Simulation summary

amorphous SiO2 with an areal fluorine density of 4.1 atoms/nm², etch step (*O)3SiF + CHF3(g) → (*O)2SiF2 + *OCHF2 (CHF3 breaking the Si-O back bond), reacting Si: initial d(Si-F) = 1.56 Å, d(Si-O) = 1.61, 1.62, 1.64 Å, 1.64 Å bond broken, 1.45 nm² supercell by r²SCAN+rVV10 (remark: not checked against measurements; one patch of a glass that a learned potential made; one site of one small amorphous model; the surface is metastable, as it has a lower form) => adsorption energy before reaction (negative if bound) -0.40 eV, reaction energy (from the separated reactants to the product) -1.35 eV, reaction energy (from the separated reactants to the product, at the best site found) -1.42 eV